Crystal	Space group	Case	Functional	Remark	Result
gas-phase reaction Hf(CH3)2Cp2 + cyclo[NHSiH2NHSiH2] → Hf(cyclo[NSiH2NHSiH2])(CH3)Cp2 + CH4	-	second reactant: a molecular model of a silazane ring of two Si; surface modeled: silicon nitride	transition-state theory with Eckart tunneling on PBE0-D3(BJ)//ωB97X-D3(BJ)	not checked against measurements; a structure keeps a stray imaginary mode	decadic logarithm of the reaction rate constant in cm³ per molecule per second at 100 °C in the high-pressure limit -21.7; decadic logarithm of the reaction rate constant in cm³ per molecule per second at 200 °C in the high-pressure limit -20.7; decadic logarithm of the reaction rate constant in cm³ per molecule per second at 300 °C in the high-pressure limit -20.0; decadic logarithm of the reaction rate constant in cm³ per molecule per second at 400 °C in the high-pressure limit -19.5
bond-breaking step MoO2Cl* → MoOCl* + O* on oxygen-precovered molybdenum (110), 8.0 O nm⁻²	-	slab cell with a surface area of 1.12 nm²	harmonic transition-state theory on optB88-vdW//rev-vdW-DF2	the same calculation in rev-vdW-DF2 missed its lab check on clean surfaces' barriers; the barrier may be too high, as the path starts above the reactants' lowest state; the saddle has no imaginary mode on a rigid slab; the layer rearranges into a higher form than its reference, and a lower one may exist	log10(k_rev/s⁻¹) at 300 °C, per site at unit coverages 6.6
Ni2Si	Pnma	F migration by the interstitial mechanism, in the fastest direction, along [010], under 1 bar each of HF and H2, as if the solution stayed dilute and no compound formed	PBEsol + harmonic transition-state theory on rescaled r2SCAN geometries and vibrations	not checked against measurements	log10 permeability in atoms/(m·s) at 100 °C -42.0; log10 permeability in atoms/(m·s) at 400 °C -15.6; log10 permeability in atoms/(m·s) at 800 °C -3.3
W (110), bare	-	reaction Hf(MeCp)2Me(OMe) → C14H19HfO* + H* (by C-H scission; Hf(MeCp)2Me(OMe) = methoxo(methyl)bis(methylcyclopentadienyl)hafnium) at a full inhibitor layer of 3-hexyne (bound by hexyne → C6H9* + ½ H2; 3.4 per nm²), in-plane cell area 1.48 nm²	r2SCAN+rVV10	-	Bader charge on the reacting W atom in the transition state 0.11 e; Bader charge on the reacting C atom in the transition state 0.66 e; Bader charge on the reacting H atom in the transition state -0.35 e
HCl-modified H-Si(111) (originally one H on each top Si, 2.6 HCl/nm² added)	-	recoil ejection of H from the surface, 1.15 nm² slab at 0 K, H launched at 3.776 eV along the outward normal from 0.70 Å below the top atom, 1 bond to substrate Si, single run	r2SCAN molecular dynamics	-	local magnetic moment in the atomic spheres of the H at 2.12 fs 0.00 μ_B; local magnetic moment in the atomic spheres of the H at 4.94 fs 0.00 μ_B; local magnetic moment in the atomic spheres of the H at 9.27 fs 0.32 μ_B; local magnetic moment in the atomic spheres of the H at 15.63 fs 0.36 μ_B
O-vacancy defect near the interface of an amorphous HfO2 film on amorphous In2O3	-	0.7 Å into the amorphous HfO2 from interface 2, total charge 0, reaction: the O vacancy + H2 → 2 H on its cations	r2SCAN + harmonic transition-state theory	one path at one site in one model; the H2 is bound to the site; more than one step, with one saddle converged; only H's modes are counted; no tunnelling; not checked against measurements	reverse H/D kinetic isotope effect at 125 °C 2.0; reverse H/D kinetic isotope effect at 400 °C 1.6
SiH2I2 adsorbed on TiN(111), with a full layer of NH in the places of the next N	-	coverage 1.08 per nm², intact	r2SCAN+rVV10	not checked against measurements; an idealized termination; at best metastable, as a reacted form is lower in r2SCAN+rVV10	adsorption energy, defined as E(adsorbate/surface) − E(surface) − E(free adsorbate) -0.47 eV
non-crystalline In–Ga–Zn oxide with [In]:[Ga]:[Zn] = 1:3:6	-	In atom (bonded to 5 O; 3.18 Å from the defect) at interstitial H (charge +1; as a hydroxyl; nearest metals Zn at 2.2 Å, Zn at 2.4 Å, Zn at 2.4 Å, Ga at 2.6 Å and Zn at 2.8 Å)	HSE06 on r2SCAN geometries	such values missed their lab check, which had only other elements; a learned potential made the glass; includes a lasting rearrangement of the glass	¹¹⁵In quadrupolar coupling constant C_Q 274 MHz
cubic Rh	Fm-3m, No. 225	N atoms dispersed at random in the lattice interstices, defect-to-lattice-site ratio 5.8:100	PBEsol	-	typical dNN(N–N) 3.55 Å; typical distance d(N–Rh) to the closest Rh atom 1.97 Å; typical dNN(Rh–Rh) 2.63 Å
rutile-type TiO2 with 2 substitutional Al on the Ti sublattice and 1 vacancy on the O sublattice per 16-formula-unit cell	-	single-domain (101) film held at -1% biaxial strain, 0 K, fixed cell, most favorable configuration found, space group P1, ideal rutile coordinate system	PBEsol	the same calculation in r2SCAN+rVV10 missed its lab check; the rutile cell can't hold a distortion that may lower it; a very soft mode makes the permittivity uncertain normal to the film; functionals disagree over twofold along one direction; for one orientation of the dopants; the cell is polar, so this may be a frozen ferroelectric's response; undoped rutile TiO2 comes out much too soft	mean static relative permittivity 1420; out-of-plane static κ 3320; static dielectric constant along a 177; static dielectric tensor component εbb 140; static relative permittivity along the c axis 3960
gas-phase dissociative electron attachment e⁻ + Hf(MeCp) → Hf + MeCp⁻	-	-	CCSD(T)//ωB97X-D3(BJ)	not checked against measurements; spin-contaminated; an atom's spin-orbit lowering may be too small	thermochemical onset at 0 K 2.68 eV
nitrogen-deficient layered hexagonal GaN (no buckling allowed) with Mg at a cation fraction of 12.5% compensated by vacancies at 4.17% of the nitrogen positions	-	cell and ions relaxed to zero stress, single Ga42Mg6N46 SQS cell	r2SCAN+rVV10	-	effective coordination number around Ga 3.8; average bond length of Ga 1.960 Å; effective coordination number around Mg 3.7; average bond length of Mg 2.049 Å; effective coordination number around N 3.9; average bond length of N 1.968 Å
AlN(0001), with NH2 on three in four of the top Al atoms and NH3 on the rest, after adsorbing 1.0 HF per nm²	-	reaction HF(g) → HF(surface, split or whole), 1.00 nm² cell	rev-vdW-DF2//r2SCAN+rVV10	not checked against measurements; the polar slab has an unscreened field	ΔEr averaged over coverage from 0 to this value -1.79 eV
monoclinic HfO2	P21/c, No. 14	Ni-for-Hf substitution, charge +1, spin 1/2, about C1 symmetry, nucleus: O with 3 Hf at 2.03 to 2.16 Å, 3.01 Å from the atom with the most spin	r2SCAN on HSE06 geometries	a lower, rearranged state exists; the ground state is unsure; in a test radical the isotropic part was over 25% off the all-electron value	isotropic ¹⁷O HFCC -4.27 MHz; axial component of the ¹⁷O hyperfine tensor, (A∥ − A_iso)/2 -4.64 MHz
interstitial Mo in amorphous Ru50Zr50	-	initially placed in the largest voids and relaxed, averaged over sites	r2SCAN	not checked against measurements; a learned potential made the glass; some hops end in hardly any well; other atoms move most in some hops; some hops don't start from their lowest state	solution energy at the easiest hop's saddle against bulk Mo 2.04 eV
low-density amorphous InGaZnO4 (5.24 g/cm³)	-	O atom (bonded to 2 Ga and 1 Zn; 2.81 Å from the defect) at an O vacancy holding one H (charge -1; as H on metal; the missing O was bonded to 2 Ga and 1 Zn; nearest metals Ga at 2.0 Å, Ga at 2.2 Å, In at 2.6 Å, Zn at 2.6 Å and Ga at 3.3 Å)	LAK on r2SCAN geometries	such values missed their lab check; a learned potential made the glass; it may ionize in a larger cell; metals trap two of the electrons, and in HSE06 such forms are almost never as stable as charge +1	C_Q(¹⁷O) 5.20 MHz
organosilicate glass (SiCOH) with two methyl groups to three Si (modelled as Si27C18O45H54)	-	reaction Si-O + HF → Si-F + H-O of one molecule with one Si-O bond, at one 1.64 Å bond picked for a low transition state, with the attacked Si bonded to 3 O and 1 C, and the leaving O to 2 Si at an angle of 127° to the bond	r2SCAN+rVV10	this method missed its lab check on reaction energies; the glass is a bond-switching model	reaction free energy ΔG (T = 25 °C, p = 1 bar for each gas) -0.12 eV; reaction free energy ΔG (T = 400 °C, p = 1 bar for each gas) 0.42 eV; reaction free energy ΔG (T = 900 °C, p = 1 bar for each gas) 1.12 eV
non-crystalline In–Ga–Zn oxide with [In]:[Ga]:[Zn] = 2:1:1	-	O atom (bonded to 1 In, 1 Ga and 1 Zn; 3.36 Å from the defect) at an O vacancy (charge 0; the missing O was bonded to 1 Ga and 2 Zn; nearest metals Ga at 1.6 Å, Zn at 1.6 Å, Zn at 2.8 Å, Zn at 3.0 Å and Zn at 3.3 Å)	HSE06 on r2SCAN geometries	such values missed their lab check; a learned potential made the glass	C_Q(¹⁷O) -3.76 MHz
cubic SrTiO3	Pm-3m	interstitial Fe	DD-RSH-CAM	this charge state isn't settled	shortest Fe–O separation, defect charge +4 1.80 Å; shortest Fe–O separation, defect charge +3 1.80 Å; shortest Fe–O separation, defect charge +2 1.94 Å; shortest Fe–O separation, defect charge +1 1.94 Å; shortest Fe–O separation, defect charge 0 1.96 Å
Ga2O3 in the amorphous phase	-	Ga atom (bonded to 5 O; 3.93 Å from the defect) at an O vacancy holding one H (charge -1; as H on metal; the missing O was bonded to 3 Ga; nearest metals Ga at 1.7 Å, Ga at 1.8 Å, Ga at 2.5 Å, Ga at 3.0 Å and Ga at 3.7 Å)	r2SCAN	such values missed their lab check; a learned potential made the glass; metals trap two of the electrons, and in HSE06 such forms are almost never as stable as charge +1	⁷¹Ga C_Q 12.3 MHz; asymmetry parameter of the nuclear quadrupole interaction 0.70
the gas-phase dissociation HfCl3(NiPr2)⁺ → HfCl3⁺ + NiPr2	-	-	ωB97M-V//ωB97X-D3(BJ)	not checked against measurements	fragmentation energy at 0 K 3.88 eV
the gas-phase reaction IrBr3 + NH3 → IrBr2(NH2) + HBr	-	-	PBE0-D3(BJ)	not checked against measurements; a ground state's spin is unsure; the products need a change of spin; the barrier from the reactants' complex may be much higher	Δ‡H (one step, 298 K, from separated reactants) 23.6 kJ mol⁻¹; ΔS_act at 298 K, 1 bar (one step, reactants at infinite separation) -145 J/(mol K)
Co at the (20-21)[1-210] symmetric tilt boundary in hexagonal close-packed Ru	-	areal solute density 1.39 atoms/nm²	r2SCAN	this method missed its lab check	min. E_seg, E(most stable segregation site) − E(most stable site in bulk Ru) -0.34 eV
methylated amorphous SiO2 as a model for SiOCH, with 2.8 Si–CH3 nm⁻² and 1.4 OH nm⁻²	-	full inhibitor layer of 1,3-dimethylimidazol-2-ylidene (bound by IMe + H* → C5H9N2*), lateral cell area 1.45 nm², 0.7 molecules per square nanometre	r2SCAN+rVV10	one more molecule would fit; one patch of a glass that a learned potential made; the slab may have a lower form; this layer may not form	mean Bader charge of the largest adsorbed fragment of a molecule 0.92 e; change in surface dipole moment per simulation cell from the uninhibited surface (positive when its positive end faces outward) 0.58 e Å
Ti-alloyed polar Pca2₁ ZrO2 with Ti on 6.25% of cation sites	-	cell and ions relaxed to zero stress, single Zr30Ti2O64 SQS cell	LDA	-	mean static relative permittivity at constant strain 26.5; static relative permittivity εr along the long axis a at constant strain 22.7; b-axis static k value at fixed strain 29.3; ε33^S (static, polar axis c) 27.5
B2* on Si-terminated CoSi2(111)	-	-	rev-vdW-DF2	-	d(B_ads–Si_surf), shortest 1.92 Å; d(B_ads–Co_surf), shortest 1.99 Å; B–B bond length in the adsorbate 1.61 Å
dissociation of adsorbed CF3C(O)2CHC(O)CF2O into adsorbed CF2C(O)CHC(CF3)(O)O and O on Cu(111)	-	-	r2SCAN+rVV10//rev-vdW-DF2	the same calculation in rev-vdW-DF2 missed its lab check	forward activation barrier from the adsorbed reactant 1.75 eV
gas-phase reaction C6H5NH2 + Si(NH2)4 → NH3 + Si(NH2)3(NHC6H5)	-	second reactant: a molecular model of an amino group; surface modeled: silicon nitride	transition-state theory with Eckart tunneling on ωB97M-V//ωB97X-D3(BJ)	not checked against measurements	log₁₀ reaction probability per collision (100 °C, high-pressure limit) -21.7; log₁₀ reaction probability per collision (200 °C, high-pressure limit) -18.4; log₁₀ reaction probability per collision (300 °C, high-pressure limit) -16.3; log₁₀ reaction probability per collision (400 °C, high-pressure limit) -14.8
beta-Si3N4	-	C-for-N substitution, N site at Wyckoff position 2c (3-fold axis), -1 charge state, defect density 1e20 cm⁻³, RTA at 300 K, excluding phonon scattering by free electrons or holes	r2SCAN + T-matrix and Boltzmann transport	this method missed its lab check on dopants that give free carriers; the defect's scattering is probably a little low; the change in the bonds probably reaches beyond the atoms calculated; this method makes the pure crystal's conductivity far too high	upper cutoff frequency for 50% of the cumulative phonon thermal conductivity 4.7 THz; Λph at 50% cumulative κph 290 nm
antipolar orthorhombic Pbca Hf0.5Zr0.5O2 with a scandium cation fraction of 18.8% and a compensating oxygen-vacancy concentration of 4.69% of O sites	-	cell and ions relaxed to zero stress, single Hf13Zr13Sc6O61 SQS cell	r2SCAN+rVV10	-	Bader charge of Sc (average) 2.13 e; Bader charge of Hf (average) 2.72 e; Bader charge of Zr (average) 2.69 e; Bader charge of O (average) -1.36 e
self-trapped holes (a peroxide at charge +2) in amorphous In-Ga-Zn oxide (In:Ga:Zn = 10:1:1)	-	on atoms within a few Å of an O site at the top of the valence band, originally bonded to Ga at 1.90 Å, Zn at 2.07 Å, In at 2.20 Å, In at 2.27 Å, Fermi level at the conduction band minimum, against the perfect film	DD-PBE0	a learned potential made the glass; not checked against measurements, and a related check on crystals missed; a single hole may be bound too weakly; one site in one model	defect formation energy, q = +1 1.73 eV
polar dissociation of an isolated SiFClBr2 molecule to SiFClBr⁺ and Br⁻ by electron impact	-	-	B2GP-PLYP-D3(BJ)//ωB97X-D3(BJ)	not checked against measurements	thermochemical onset at 0 K 8.69 eV